Within r2SCAN, an O atom (bonded to 2 In and 1 Zn; 2.55 Å from the defect) at interstitial H (charge -1; as a hydroxyl; nearest metals Zn at 2.4 Å, In at 2.7 Å, In at 2.8 Å, Zn at 2.9 Å and In at 2.9 Å) in low-density a-InGaZnO4 model with ρ = 4.75 g·cm⁻³ (remark: not checked against measurements; a learned potential made the glass; metals trap two of the electrons, and in HSE06 such forms are almost never as stable as charge +1; includes a lasting rearrangement of the glass; without the cell's charged background, about 0.2 eV higher per unit of positive charge; with the core hole its sign may differ) is found to have an O 1s binding energy shift in the initial-state approximation, relative to the O mean in the pristine film of -0.05 eV and an initial-state O 1s core-level binding energy shift relative to the same atom in the defect-free structure of 0.68 eV.
Within transition-state theory on optB88-vdW//r2SCAN+rVV10, the reaction [C4H7O2]* + HfCl4 → Cl* + [C4H7O2]HfCl3 at a full inhibitor layer of butanoic acid (bound by nPrCOOH + OH* → C4H7O2* + H2O; 3.4 per nm²) on amorphous SiO2 with 4.1 OH/nm² (supercell area 1.45 nm², p_gas = 10 Pa) (remark: not checked against measurements; an unconfirmed saddle; one patch of a glass that a learned potential made; the separated products may be too high; the slab has a lower form; with estimated vibrations) is found to have a log10(net TOF / s⁻¹) at 150 °C, without competing reactions of -5.3, a log10(net TOF / s⁻¹) at 250 °C, without competing reactions of -2.1 and a log10(net TOF / s⁻¹) at 350 °C, without competing reactions of 0.0.